Simulation summary

At the r2SCAN level, AuCuHgSnS4 in I-4 (remark: without LO-TO splitting) shows a highest-frequency Γ mode without LO–TO splitting of 326 cm-1.